Computed values

According to RPBE//rev-vdW-DF2, AlCl3I* → AlCl3* + I*, Al/Cu-terminated η2-CuAl(001), axes b < c < a (remark: this method puts whole depositions too far uphill) has a reaction energy E_rxn, non-interacting separate adsorbates of -0.58 eV. At the PBEsol on r2SCAN geometries level, Sc migration by the vacancy mechanism in NiAl in Pm-3m (on Ni's site, paired with a vacancy of Ni) (remark: not checked against measurements; an upper bound; activation energies built on it missed their lab check) shows a migration energy for three-dimensional diffusion of 2.70 eV and a highest saddle-point energy for solute jumps, relative to the most stable solute–vacancy pair of 1.05 eV. According to binary-encounter-Bethe (BEB) theory on Hartree-Fock orbitals with an ωB97M-V threshold, gaseous RuH2(PF3)4 (name: dihydridotetrakis(trifluorophosphine)ruthenium) (remark: not checked against measurements) has a total ionization cross section at an incident electron energy of 12 eV of 0.155 Å², a total ionization cross section at an incident electron energy of 15 eV of 1.13 Å² and a total ionization cross section at an incident electron energy of 20 eV of 3.43 Å². At the LAK on r2SCAN geometries level, an O atom (bonded to 2 In and 2 Ga at 1.90 to 2.29 Å) in amorphous indium gallium oxide with an atomic In:Ga ratio of 1:2 (no defects, quench #5) (remark: such values missed their lab check; a learned potential made the glass; the sign means little, as η is near 1) shows a C_Q(¹⁷O) of 3.07 MHz. At the transition-state theory with Eckart tunneling on PW6B95-D3(BJ)//ωB97X-D3(BJ) level, the gas-phase protolysis Cu(P(CH3)3)Cp + CH3OH → Cu(P(CH3)3)(CH3O) + CpH (remark: the same calculation in ωB97M-V missed its lab check on rates) shows a log10(k_∞/cm³ molecule⁻¹ s⁻¹) at 100 °C of -24.1, a log10(k_∞/cm³ molecule⁻¹ s⁻¹) at 200 °C of -22.1, a log10(k_∞/cm³ molecule⁻¹ s⁻¹) at 300 °C of -20.8 and a log10(k_∞/cm³ molecule⁻¹ s⁻¹) at 400 °C of -19.9. At the PBEsol on rescaled r2SCAN geometries level, fluorine trapped by the carbon vacancy in cubic VC in Fm-3m (remark: not checked against measurements; run without spin, though r2SCAN would give the crystal moments) shows a log₁₀(N_vac/N_host) for a trapped F fraction of 0.5 at T = 100 °C of -32.8, a log₁₀(N_vac/N_host) for a trapped F fraction of 0.5 at T = 400 °C of -18.0 and a log₁₀(N_vac/N_host) for a trapped F fraction of 0.5 at T = 800 °C of -11.1. According to DD-PBE0 on HSE06 geometries, N_{O}-Sr_{Hf} in baddeleyite-type HfO2 (charge +2, spin 1/2, on the O site with 3 Hf at a mean 2.08 Å, about C1 symmetry, nucleus: O with 4 Hf at 2.09 to 2.28 Å, 2.43 Å from the atom with the most spin) has a ¹⁷O isotropic hyperfine coupling constant of -11.5 MHz, an anisotropic ¹⁷O hyperfine coupling constant b (A∥ = a + 2b) of -3.37 MHz, a ¹⁷O quadrupole coupling constant of -1.00 MHz and a site spin magnetisation (Voronoi-cell integration) of 0.018 electrons. According to HSE, interstitial H near the interface of Si3N4 on the polar faces of GaN (2.7 Å into the amorphous Si3N4 from interface 1, the Ga face, (0001), of GaN against Si3N4, bonded to 1 N at charge +2, bonded to 1 Si at charge -1) (remark: one site in one model; the H stays a proton, with its electrons on the stack's own atoms) has a total spin magnetisation in charge state 0 of 1 μB, a shortest bond length of the H atom, to N, charge state 0 of 1.019 angstrom, an atomic charge of H in the intrinsic atomic orbital basis, charge state 0 of 0.29 e and a Hirshfeld spin on the main spin-bearing atom, Si, q = 0 of 0.47 μB. At the GGA-PBEsol level, the band of the wag of OH2 bonded to La (mixed with the rock of OH2 bonded to La; one mode per cell) at the reacting site before the step La-O-H* + HfCl4 → La-O-HfCl3* + HCl (earlier: LaCp3 binds at O-H and loses Cp as CpH, then H2O replaces the grafted group's Cp with OH, releasing CpH (twice)) on OH-terminated α-cristobalite SiO2(101) with 4.9 single Si-OH groups per nm² (computational cell 1.6 nm² in area) (remark: not checked against measurements; other bonds also changed, which the equation doesn't show; less sure, as it couples to atoms that were held) shows a per-cell infrared absorption intensity for light polarized normal to the surface of 7.0 km/mol. According to LAK on r2SCAN geometries, an In atom (neighbours O at 2.09, 2.11, 2.11, 2.14 and 2.21 Å; nearest metal Ga at 3.12 Å; 4.6 Å from the defect) at an O vacancy holding one H (charge 0; as H on metal; the missing O was bonded to 2 In and 1 Ga; nearest metals Ga at 1.9 Å, In at 2.3 Å, Zn at 2.7 Å, In at 2.7 Å and In at 3.6 Å) in melt-quenched amorphous InGaZnO4 (quench rate 270 K/ps) (remark: a learned potential made the glass; it may ionize in a larger cell; this form is never the stable one in HSE06) has a s-projected atomic spin population (PAW sphere) of 0.004 electrons, a p-projected spin density integrated over the atomic PAW sphere of 0.001 electrons and a d spin density integrated over the atom's PAW sphere of 0.000 electrons. At the GGA-PBEsol level, the point defect Al_{i} in InAs (q = +3) (remark: the host's gap nearly or wholly closes in this functional) shows an isotropic on-site force constant of Al of 5.9 eV/Å². At the LAK on r2SCAN geometries level, an In atom (neighbours O at 2.05, 2.09, 2.13, 2.18, 2.30 and 2.36 Å; nearest metal Ga at 2.99 Å; 2.71 Å from the defect) at an O vacancy with one H 3.1 Å away (charge 0; as a hydroxyl; the missing O was bonded to 1 In and 2 Ga; the metals nearest to the vacant site are Ga at 1.5 Å, Ga at 1.5 Å, Ga at 3.0 Å, In at 3.0 Å and In at 3.4 Å) in amorphous indium gallium oxide with an atomic In:Ga ratio of 1:5 (remark: not checked against measurements; a learned potential made the glass; the isotropic part lacks core polarization; this form is never the stable one in HSE06) shows an isotropic part of the ¹¹⁵In hyperfine tensor of 38.4 MHz, a ¹¹⁵In hyperfine interaction along the principal axis of weakest coupling of 36.9 MHz, a ¹¹⁵In A-tensor principal value (middle by absolute value) of 37.5 MHz and a ¹¹⁵In hyperfine coupling tensor principal component (largest in magnitude) of 41.0 MHz. According to TASK on r2SCAN+rVV10 geometries, a shorted thin-film capacitor of wurtzite-structured AlN(0001) with Ti-terminated TiN(111) as top and bottom electrodes (8 cation planes thick, rock-salt TiN strained to fit the film, abrupt single-domain model, with 2/3 N added for each outermost cation at its top interface, polarized toward the top interface) (remark: not checked against measurements) has an internal electric field along the film normal (positive along the polarization) of 5.5 MV/cm. According to HSE06 ΔSCF on r2SCAN geometries, an O atom (of a hydroxyl; neighbours Ga at 1.90 Å (which has 4 O), In at 2.25 Å (6 O); H at 0.979 Å; 0.98 Å from the defect) at interstitial H (charge -1; as a hydroxyl; nearest metals Ga at 2.5 Å, In at 2.6 Å, In at 2.6 Å, Ga at 2.6 Å and In at 3.1 Å) in amorphous In-Ga-Zn oxide (In:Ga:Zn = 3:1:1) (remark: a learned potential made the glass; metals trap two of the electrons, and in HSE06 such forms are almost never as stable as charge +1; without the cell's charged background, about 0.2 eV higher per unit of positive charge) has an O 1s core-level binding energy shift relative to the O average in the defect-free film of 2.26 eV. According to HSE, N_{O}-Y_{Zr} in monoclinic ZrO2 in P21/c (minimum-energy configuration at every charge state) (remark: the supercell may bias an open shell's anisotropy; not checked against measurements) has a strain derivative of the defect formation energy, dE_f/dε, for biaxial tension in the (001) plane, q = +3, E_F at the VBM of -45 meV/% and a slope of defect formation energy vs. tensile strain, uniaxial stress along [100], charge +3, Fermi level at the valence band edge of -29 meV/%. At the r²SCAN level, an O vacancy with added N near the interface of Al2O3 on In0.5Ga0.5As(110) (0.3 Å into the amorphous Al2O3 from interface 1, the upper (110) face of In0.5Ga0.5As against Al2O3) (remark: one site in one model; one charge is only metastable; includes a wider rearrangement of the stack; the same calculation in HSE06 missed its lab check) shows a +2/+1 trap level above the In0.5Ga0.5As valence band edge of -1.35 eV and a +1/0 trap level above the In0.5Ga0.5As valence band edge of -0.36 eV. At the r2SCAN+rVV10 level, Ca/Zr co-substituted AlN in the layered hexagonal phase, kept flat, with cation-site fractions of 8.33% and 8.33%, respectively (in-plane lattice fixed to that of wurtzite (0001) at +2% biaxial strain, one Al40Ca4Zr4N48 special quasirandom structure) shows an effective CN of N of 3.7 and a mean N bond length of 1.909 angstrom. According to r2SCAN+rVV10 on rescaled r2SCAN geometries, the point defect B_{i} in tetragonal MoSi2 in I4/mmm (most favorable B site, 4 Si + 4 Mo coordination, μ_B = μ(α-rhombohedral B)) (remark: not checked against measurements) has a solution energy E_sol excluding zero-point energy of 2.08 eV. At the HSE06//r2SCAN+rVV10 level, the removal of one surface atom as CF(g) on diamond(111), with one H on each top C atom, after replacing 13.7 H per nm² by F (periodic surface cell, 0.88 nm² in area) (remark: not checked against measurements; an upper bound) shows a ΔE_removal at the most favorable site found, with any ligands drawn from the surface of 9.47 eV. According to DD-PBE0 on HSE06 geometries, Be_{Ga}-F_{i} in GaN (charge -1, spin 1/2, about Cs symmetry, nucleus: N with 3 Ga at 1.87 to 1.92 Å and 1 F at 2.05 Å, with the most spin) has an a_iso(¹⁴N) of 29.5 MHz, a dipolar hyperfine coupling T of ¹⁴N (A∥ = A_iso + 2T) of 38.1 MHz, a ¹⁴N nuclear quadrupole coupling constant of 3.58 MHz and a site spin magnetisation (Voronoi-cell integration) of 0.748 electrons. According to PBE0-D3(BJ)/SMD//B3LYP-D4 with 12 explicit outer waters, the reaction [SiO2(OH)2]²⁻ + C7H6O3 ⇌ [SiO(C7H4O3)(OH)2]²⁻ + H2O in aqueous solution (ligand, in any protonation state: salicylate) (remark: not checked against measurements, and ωB97M-V/SMD's mean absolute error on binding constants is 2.5 log units) has a logarithm of the equilibrium constant (log_10 K) at 25 °C of 3.8. According to r²SCAN, mode I cleavage on (111) in cubic BP in F-43m (complementary B- and P-terminated surfaces, initial interplanar distance 1.96 Å at the cleavage plane) (remark: on a k-mesh that may miss the band edges) has a calculated band gap at a rigid opening of 1.05 Å of 0.84 eV, a calculated band gap at a rigid opening of 1.4 Å of 0.32 eV, a calculated band gap at a rigid opening of 1.9 Å of 0.00 eV, a calculated band gap at a rigid opening of 2.6 Å of 0.00 eV and a calculated band gap at a rigid opening of 3.6 Å of 0.00 eV. According to HSE, the point defect Cd_{Al} in α-Al2O3 (charge 0, spin 1/2, about C1 symmetry, nucleus: Al with 6 O at 1.84 to 1.97 Å, 1.89 Å from the atom with the most spin) (remark: the isotropic part lacks core polarization) has a smallest-magnitude principal value of the ²⁷Al hyperfine tensor of -8.55 MHz, an intermediate-magnitude principal component of A(²⁷Al) of -9.25 MHz and an aluminum-27 A-tensor principal value with the largest magnitude of -9.95 MHz. At the PBEsol + non-self-consistent spin-orbit coupling on rescaled r2SCAN geometries level, a free-standing (112) slab, 3.04 nm thick, of tetragonal TaP in I41md (asymmetric slab of 28 atomic layers, Ta-terminated top surface, T = 300 K, transport along [11-1]) (remark: not checked against measurements; functionals differ widely on its moments) shows a ballistic conductance per unit width at E − E_F = -0.2 eV of 3.46 G₀/nm, a ballistic conductance per unit width at E − E_F = -0.1 eV of 3.98 G₀/nm, a ballistic conductance per unit width at E − E_F = +0.1 eV of 3.73 G₀/nm and a ballistic conductance per unit width at E − E_F = +0.2 eV of 4.04 G₀/nm. According to ωB97M-V//r2SCAN+rVV10, the reaction O-Mg(C5H5)* + O3 → O-Mg(C5H5O3)* (oxidant's insertion; following O-H* + MgCp2 → O-Mg(C5H5)* + CpH; the grafted Mg is bonded to one O and two OH of the surface) on hydroxylated MgO(111) with a bridging OH surface density of 13.1 per nm² (slab model with a 0.91 nm² lateral cell) (remark: not checked against measurements) has a reaction energy from separated reactants to product of -1.45 eV. According to rev-vdW-DF2//r2SCAN+rVV10, the reaction N-Zr(NEtMe)3* + NH3 → N-Zr(NH2)(NEtMe)2* + HNEtMe (co-reactant's ligand exchange; following N-H* + Zr(NEtMe)4 → N-Zr(NEtMe)3* + HNEtMe; the grafted Zr is bonded to one NH and one NH2 of the surface) on β-Si3N4(0001) with 6.0 surface NH2 and 6.0 surface NH species per square nanometre (slab model with a 1.50 nm² lateral cell) (remark: not checked against measurements) has an adsorption energy of the reactant before it reacts (negative values mean binding) of -0.63 eV, an overall reaction energy, from separated reactants to separated products of 0.13 eV, an overall reaction energy at the best site found, separated reactants to separated products of -0.10 eV, an E(adsorbed products) − E(separated reactants), before desorption of 0.02 eV and an energy cost of desorbing the gaseous product from the surface of 0.11 eV. According to G0W0@ωB97X-D3(BJ)//ωB97X-D3(BJ), gaseous Si(O)HBr (name: bromohydridooxosilicon) has a binding energy of occupied level 7, counted from the highest, with levels of like energy grouped of 17.7 eV. At the LAK on r2SCAN geometries level, a Ga atom (bonded to 5 O; 3.55 Å from the defect) at interstitial H (charge -1; as H on metal; nearest metals Zn at 1.6 Å, In at 2.2 Å, Zn at 2.6 Å, Ga at 2.7 Å and Ga at 3.1 Å) in amorphous InGaZnO_x (In/Ga/Zn molar ratio 1/3/6) (remark: such values missed their lab check; a learned potential made the glass; usually not the lowest form at this charge; includes a lasting rearrangement of the glass) shows a C_Q (e²qQ/h) of ⁷¹Ga of 14.7 MHz. According to harmonic transition-state theory on optB88-vdW//rev-vdW-DF2, the splitting of adsorbed Si2Cl6 into adsorbed SiCl2SiCl3 and one chlorine adatom on Si-terminated TaSi2(10-12) with silicon predeposited at an areal density of 11.8 atoms/nm² (slab area 1.53 × 10⁻¹⁴ cm² per cell) (remark: the same calculation in rev-vdW-DF2 missed its lab check on clean surfaces' barriers; may be too fast, as any rise to the separated fragments isn't counted) has a log10 k_fwd (s⁻¹) at 200 °C of 4.9, a log10 k_fwd (s⁻¹) at 300 °C of 6.2, a log10 k_fwd (s⁻¹) at 400 °C of 7.1 and a log10 of the probability of reaction per surface impingement from the gas at 300 °C of -3.6. At the harmonic transition-state theory on rev-vdW-DF2 level, the reaction (CH3)3CNH2* → (CH3)3CNH* + H* on Mo(110) precovered with 5.3 Br per nm² (1.12 nm² cell) (remark: this method missed its lab check on clean surfaces' barriers; the layer rearranges into a higher form than its reference, and a lower one may exist; may be too fast, as any rise to the separated fragments isn't counted) shows a log10 k_fwd (s⁻¹) at 200 °C of 4.2, a log10 k_fwd (s⁻¹) at 300 °C of 5.8 and a log10 k_fwd (s⁻¹) at 400 °C of 7.0. According to transition-state theory with Eckart tunneling on ωB97M-V//ωB97X-D3(BJ), the gas-phase protolysis SiH(N(CH3)2)(NH2)2 + NH3 → Si(N(CH3)2)(NH2)3 + H2 (remark: this method missed its lab check on rates) has a log10 P_rxn (per collision, T = 100 °C, high-pressure limit) of -25.0, a log10 P_rxn (per collision, T = 200 °C, high-pressure limit) of -20.9, a log10 P_rxn (per collision, T = 300 °C, high-pressure limit) of -18.2 and a log10 P_rxn (per collision, T = 400 °C, high-pressure limit) of -16.3. According to PBEsol on HSE06 geometries, Zn on Si's site next to interstitial Co in diamond cubic Si in Fd-3m (charge 0, spin 1/2, about Cs symmetry, nucleus: Si with 4 Si at 2.36 to 2.39 Å and 1 Co at 2.81 Å, 2.81 Å from the atom with the most spin, mean of 2 alike) (remark: the ground state is unsure; may be spin-contaminated; the isotropic part lacks core polarization) has a ²⁹Si isotropic hyperfine coupling constant of -17.7 MHz and an A_dip(²⁹Si) (A∥ = A_iso + 2A_dip) of 1.73 MHz.